Calculated properties

We ran DFT (r2SCAN) on a (110)-oriented Ni2NbIn surface [No. 225] (no spin) and found that its E_surf is 1.77 J/m².
We ran r2SCAN+rVV10 on a (31-2)-oriented Y2RhGa3 surface [No. 8] and found that its E_surf is 1.42 J/m².